Calculations on trigonal cesium cobalt iron oxide CsCoFeO4 in P312 with r²SCAN yield a volumetric mass density of 4.09 g/cm^3 and an E_coh of 4.60 eV/atom.
With r²SCAN, we obtain for tetragonal neodymium manganese antimonide NdMnSb2 in P4/nmm a volumetric mass density of 7.16 g/cm^3, a ΔE vs. competing phases of 34 meV atom⁻¹ and a Fermi-level density of states of 0.24 per eV per atom.
Calculations on orthorhombic Rb-Mg-Pb-Bi compound Rb3Mg2PbBi3 in Pmmn with r2SCAN+rVV10 yield a volumetric mass density of 5.57 g/cm^3, a ΔE vs. competing phases of 46 meV atom⁻¹ and an E_coh of 2.36 eV/atom.
Calculations on tetragonal thorium nitride iodide in P4/nmm with r2SCAN+rVV10 yield a volumetric mass density of 7.92 g/cm^3, a ΔE vs. competing phases of -370 meV atom⁻¹ and an E_coh of 6.26 eV/atom.
Calculations on tetragonal Hf-Ti-Re-Ni compound Hf3TiRe2Ni2 in P-4m2 with r²SCAN yield a volumetric mass density of 13.82 g/cm^3, an E_coh of 6.42 eV/atom and a Fermi-level density of states of 0.73 per eV per atom.
With GGA-PBE, we obtain for trigonal Ti-Ni-Al compound Ti2Ni3Al in P-3m1 a volumetric mass density of 6.27 g/cm^3, a ΔE vs. competing phases of 19 meV atom⁻¹, an E_coh of 5.25 eV/atom and a Fermi-level density of states of 0.93 per eV per atom.
With r2SCAN+rVV10, we obtain for cubic Rb6NaO2I in Fm-3m a volumetric mass density of 3.21 g/cm^3 and an E_coh of 2.29 eV/atom.
Calculations on cubic Li-Mg-Pb compound Li2MgPb in Fm-3m with GGA-PBE yield a volumetric mass density of 5.12 g/cm^3, a ΔE vs. competing phases of 9 meV atom⁻¹, an E_coh of 2.18 eV/atom and a Fermi-level density of states of 0.26 per eV per atom.
Calculations on tetragonal rubidium lithium beryllium fluoride RbLiBeF4 in I-4 with r²SCAN yield a volumetric mass density of 2.91 g/cm^3, a ΔE vs. competing phases of 79 meV atom⁻¹ and an E_coh of 4.63 eV/atom.
Calculations on tetragonal sodium lutetium chromium oxide NaLuCr2O8 in I-4m2 with r²SCAN yield a volumetric mass density of 4.67 g/cm^3, a ΔE vs. competing phases of -37 meV atom⁻¹ and an E_coh of 5.29 eV/atom.
Calculations on Rb3VO4 in Pmn21 with r²SCAN yield a volumetric mass density of 3.62 g/cm^3, a ΔE vs. competing phases of 56 meV atom⁻¹ and an E_coh of 4.58 eV/atom.
Calculations on trigonal SiNF in P3m1 with r2SCAN+rVV10 yield a volumetric mass density of 3.00 g/cm^3 and an E_coh of 5.61 eV/atom.
With GGA-PBE, we obtain for trigonal Ho2O2Se in P-3m1 a volumetric mass density of 8.50 g/cm^3 and a ΔE vs. competing phases of -78 meV atom⁻¹.
Calculations on tetragonal barium thorate in I4/mcm with r²SCAN yield a volumetric mass density of 7.54 g/cm^3, a ΔE vs. competing phases of 33 meV atom⁻¹ and an E_coh of 6.89 eV/atom. As measured, BaThO3 (phase not stated) has a density of 7.66 g/cm³.
Calculations on tetragonal lead mercury telluride PbHg3Te4 in I-42m with r2SCAN+rVV10 yield a volumetric mass density of 7.26 g/cm^3, a ΔE vs. competing phases of 110 meV atom⁻¹ and an E_coh of 2.05 eV/atom.
Calculations on tetragonal KB5C in P4mm with r²SCAN yield a volumetric mass density of 2.49 g/cm^3, a ΔE vs. competing phases of -91 meV atom⁻¹ and an E_coh of 5.83 eV/atom.